First-principles data

orthorhombic CdInGaS4 (#40) | DFT-LDA (remark: doubtful: it includes the strain energy of another functional's geometry) | mixing energy relative to CdIn2S4 and CdGa2S4 in the Ama2 structure -16.76 meV atom⁻¹